DFT results

According to r²SCAN (VASP), rock-salt TiN (space group Fm-3m) (remark: not checked against measurements) has a product ρλ of resistivity and mean free path (constant mean free path) of 6.01 ×10⁻¹⁶ Ω m².

At the DFT (PBEsol) level, NbRuB (space group Pmma) (r2SCAN structure, axes b < c < a) shows a product ρλ of resistivity and mean free path (constant mean free path, along a) of 22.6 ×10⁻¹⁶ Ω m², a product ρλ of resistivity and mean free path (constant mean free path, along b) of 7.85 ×10⁻¹⁶ Ω m², a product ρλ of resistivity and mean free path (constant mean free path, along c) of 35.0 ×10⁻¹⁶ Ω m² and a product ρλ of resistivity and mean free path (constant mean free path, from the conductivity's mean over directions) of 15.0 ×10⁻¹⁶ Ω m².

According to DFT (PBEsol), orthorhombic WCoB (space group Pnma, No. 62) (r2SCAN-relaxed structure, b < a < c) has a product ρλ of resistivity and mean free path (constant mean free path, along a) of 48.9 ×10⁻¹⁶ Ω m², a product ρλ of resistivity and mean free path (constant mean free path, along b) of 27.3 ×10⁻¹⁶ Ω m², a product ρλ of resistivity and mean free path (constant mean free path, along c) of 48.4 ×10⁻¹⁶ Ω m² and a product ρλ of resistivity and mean free path (constant mean free path, from the conductivity's mean over directions) of 38.6 ×10⁻¹⁶ Ω m².

At the DFT (PBEsol) level, hexagonal LiCaPb (space group P6̄m2, No. 187) (geometry optimized at the r²SCAN level) shows a product ρλ of resistivity and mean free path (constant mean free path, along a) of 33.6 ×10⁻¹⁶ Ω m², a product ρλ of resistivity and mean free path (constant mean free path, along c) of 38.7 ×10⁻¹⁶ Ω m² and a product ρλ of resistivity and mean free path (constant mean free path, from the conductivity's mean over directions) of 35.1 ×10⁻¹⁶ Ω m².